crystal  space group  functional  remark  mixing energy relative to La3AlC and La3AlO in the Pm-3m structure [meV per atom]
Al2CLa6O  Fm-3m, no. 225  r²SCAN  doubtful: the cell and its end members may not have kept one structure  -41.68